Computed values

crystal  symmetry  case  functional  remark  result
180°-rotated CdCl2 homobilayer with a top-layer shift of 1/6 of the long cell diagonal, measured from AbC CbA stacking  -  sites lettered from the bottom, anions in capitals, AbC AcB is at 1/3  r2SCAN+rVV10  not checked against measurements  energy relative to AbC AcB stacking 39.57 meV per unit cell; interlayer spacing between the facing atomic planes 3.381 Å; electrostatic potential step (vacuum above minus below) -2.9 mV
the gas-phase protolysis Rh(C2H4)2(acac) + HBr → Rh(C2H4)2Br + Hacac  -  Hacac: acetylacetone (enol), acac: acetylacetonate  ωB97M-V//ωB97X-D3(BJ)  this method missed its lab check on activation energies; the saddle lies below the separated products  activation enthalpy at 298 K (from separated reactants, singlet path) 12.3 kJ/mol
monoclinic HfO2 (-111) surface after fluorination (18.3 × 10¹⁴ F atoms/cm²)  -  C atom (bonded to 3 H and N; one of 3 alike) of intact adsorbed NMe3, coverage 0.76 per nm²  r2SCAN+rVV10  the surface is metastable, as it has a lower form; a bond of the surface opens  shortest bond length C-H 1.08 Å; longest bond length C-H 1.09 Å; bond length C-N 1.49 Å; height above the adsorbate-free surface's top heavy atom 1.2 Å
Ge–H oxidation in Ge(SiH3)(OH)2–H (SiGe cluster model) by H2O2(aq)  -  3 further explicit waters, etchant at 1 mol/L, multistep oxidation  r2SCAN-D4/SMD//B3LYP-D4  this method missed its lab check; the change with temperature is unreliable; ωB97M-V's barriers for Ge and SiGe are far above those from measured etch rates  log10 of the Eyring rate per bond in s⁻¹ (80 °C, 1 mol/L of etchant) -4.0
second intermediate in the aqueous cleavage of the Si-O bond of Si(OH)-O at a corner of the cube Si8O12, whose other corners bear H (a cluster model of SiO2) by acid hydrolysis with H3O⁺  -  3 further explicit waters, etchant at 1 mol/L, associative path; at this point: adduct  B3LYP-D4/C-PCM  -  Si-O distance (bond to the leaving group) 1.942 Å
amorphous In-Ga-Zn oxide (In:Ga:Zn = 2:3:1)  -  In atom (bonded to 5 O; to 7 O without the defect; 3.70 Å from the defect) at an O vacancy (charge +2; the missing O was bonded to 1 In, 2 Ga and 1 Zn; nearest metals In at 2.0 Å, Ga at 2.0 Å, Zn at 2.2 Å, Ga at 2.4 Å and Ga at 3.4 Å)  HSE06 on r2SCAN geometries  such values missed their lab check, which had only other elements; a learned potential made the glass; includes a lasting rearrangement of the glass  quadrupole coupling C_Q of ¹¹⁵In -169 MHz
shorted capacitor of tetragonal (P42/nmc) ZrO2 (100) between O-ended IrO2(100) electrodes  -  8 cation planes thick, clamped to the polar phase's lattice, pseudocubic indices, fourfold axis in the plane along the polar phase's long axis, rutile IrO2 strained to fit the film, single domain  r2SCAN+rVV10  not checked against measurements  out-of-plane electric field in the film (magnitude) 0.0 MV/cm
dissociation of adsorbed HCOOH into adsorbed CHOH and O on Ir(211) at an EtCp precoverage of 1.6 nm⁻²  -  1.82 nm² cell  rev-vdW-DF2  not checked against measurements  reaction energy (each species adsorbed separately) -0.72 eV
gallium nitride  -  Li substituting for Ga paired with Ge substituting for Ga (Li(Ga)–Ge(Ga)), net spin 1 μB at charge 0 and 0 μB at charge -1  HISS  such values missed their lab check  emission width at 0 K (electron capture at charge 0) 0.49 eV
h-BN  P63/mmc  C on B's site next to a vacancy of B, at the measured lattice, charge 0, spin 1, about Cs symmetry, nucleus: C with 3 N at 1.30 to 1.40 Å, part of the defect, 3.97 Å from the atom with the most spin  r2SCAN on HSE06 geometries  not fully relaxed; in a test radical the isotropic part was over 25% off the all-electron value  isotropic ¹³C hyperfine coupling a -2.31 MHz; axial ¹³C hyperfine coupling b (A∥ = a + 2b) 1.46 MHz
α-gallium oxide  -  C substituting for O (C(O)), charge -1, 1 unpaired electron, no free-carrier scattering, 1e20 defects/cm³, averaged over directions  HSE06 (partly with r2SCAN force constants) + T-matrix and Boltzmann transport  the same calculation in r2SCAN missed its lab check on dopants that give free carriers; the defect's scattering is probably a little low; leaves out scattering by the defect's spin or reorientation; the change in the bonds probably reaches beyond the atoms calculated  lattice thermal conductivity at 300 K (with only the defect's force-constant change) 13.9 W/(m K)
TaSi2  P6222  free-standing 1.61 nm thick (10-10) film, 23 atomic layers, both faces Si-terminated and cut 0.66 Å above the next Si layer, 300 K, current along [1-210]  DFT-r2SCAN  not checked against measurements  ballistic conductance per width (Fermi level shifted by -0.2 eV) 4.43 G₀/nm; ballistic conductance per width (Fermi level shifted by -0.1 eV) 4.55 G₀/nm; ballistic conductance per width (Fermi level shifted by +0.1 eV) 5.04 G₀/nm; ballistic conductance per width (Fermi level shifted by +0.2 eV) 4.08 G₀/nm